Si0.5Ge0.5(100) terminated with OH on the Si and H on the Ge of every mixed Si–Ge dimer, in an alternating arrangement along the row, recoil ejection of Si(OH) from the surface, outward-normal kick to the whole Si(OH) group, 2 Si-Si and 1 Si-Ge bonds to the surface, Si 2.18 Å below the highest atom, 1.22 nm² cell, 0 K
functional: r2SCAN
mean length of its Si-Si bonds to the surface (before the kick): 2.35 Å
length of its Si-Ge bond to the surface (before the kick): 2.47 Å
Si-O bond length within the group (before the kick): 1.66 Å
O-H bond length within the group (before the kick): 0.96 Å
total Bader charge of the group (before the kick): 0.11 e